Simulation summary

When InGa3Al2Sb6 [Pmm2] is calculated with PBEsol, the transverse speed of sound in a polycrystal is 2.340 km/s and the elastic Debye temperature is 250.0 K.
When ordered TaSi0.5Ge0.5 [Cmmm] is calculated with PBEsol, the transverse speed of sound in a polycrystal is 2.613 km/s and the elastic Debye temperature is 345.7 K.
We ran r2SCAN on Ta2AgPd3 [Pm] and found that its transverse speed of sound in a polycrystal is 2.249 km/s and its elastic Debye temperature is 299.1 K.
When ordered PbSi1.5Ge1.5 [Cm] is calculated with PET-OMAD-S (machine-learned potential), the transverse speed of sound in a polycrystal is 2.103 km/s and the elastic Debye temperature is 237.7 K.
When MoRhNi [P63/mmc] is calculated with PBEsol, the transverse speed of sound in a polycrystal is 2.003 km/s and the elastic Debye temperature is 286.9 K.
We ran Stillinger-Weber (force field) on ordered CdS0.2Te0.2Se0.6 [P1] and found that its transverse speed of sound in a polycrystal is 2.306 km/s and its elastic Debye temperature is 250.5 K.
When InGaSSe2 [Cc] is calculated with SevenNet-l3i5 (machine-learned potential), the transverse speed of sound in a polycrystal is 1.346 km/s and the elastic Debye temperature is 141.4 K.
When RbCu2AgTeSe [Cm] is calculated with MACE-MPA-0 (machine-learned potential), the transverse speed of sound in a polycrystal is 1.228 km/s and the elastic Debye temperature is 128.6 K.